DFT results

C18H8N4O2 (C2/m, No. 12) / r2SCAN+rVV10 / formation energy: -0.01 eV per atom
BaZn2O3 (Immm) / r²SCAN / electrons per atom (filled shells, Ba 5p): 5.9 / band centre from the valence band top (filled shells, Ba 5p): -11.62 eV / electrons per atom (filled shells, Zn 3d): 9.9 / band centre from the valence band top (filled shells, Zn 3d): -5.14 eV / electrons per atom (filled shells, O 2p): 5.4 / band centre from the valence band top (filled shells, O 2p): -2.59 eV
HfTi6In (Amm2) / r²SCAN / log moment slope with log volume: 3.89 / hydrostatic bulk modulus: 102 GPa
PbTa3(PO4)6 (R3, No. 146) / r²SCAN / electron mass (in the ab plane): 6.8 m_e / electron mass (along c): 5.7 m_e